r²SCAN+rVV10 predicts that a freestanding (101)-oriented ZrO2 thin film 8 cation layers thick, cut from the ferroelectric orthorhombic Pca2_1 phase (polar axis c, with 3 HCl taken up on each face per 37 Å² cell) (remark: not checked against measurements; it may have no barrier to the lower form; only metastable) has an average M–H2O bond length for H2O attached to 1 metal center at the P+ surface of 2.19 Å and a mean Bader charge of H2O ligands bound to 1 cation on the face at the positive end of the polarization of 0.04 e.

r²SCAN+rVV10 gives a freestanding (100)-oriented Hf0.5Zr0.5O2 thin film 6 cation layers thick, cut from the ferroelectric orthorhombic Pca2_1 phase (polar axis c, Hf and Zr in alternate planes, with 2 H2O taken up on each face per 26 Å² cell) (remark: not checked against measurements) an average M–H2O bond length for H2O attached to 1 metal center at the P+ surface of 2.31 Å and a mean Bader charge of H2O ligands bound to 1 cation on the face at the positive end of the polarization of 0.02 e.

r²SCAN+rVV10 gives a freestanding (011)-oriented HfO2 thin film 8 cation layers thick, cut from the ferroelectric orthorhombic Pca2_1 phase (polar axis c, with 2 H2O taken up on each face and 1 × (H⁺ taken off on the positive face and H⁺ added on the negative face) per 37 Å² cell) (remark: not checked against measurements) a d_avg(H2O–cation) for 1-coordinate H2O at the negative polar surface of 2.29 Å and a mean Bader charge of H2O ligands bound to 1 cation on the face at the negative end of the polarization of 0.03 e.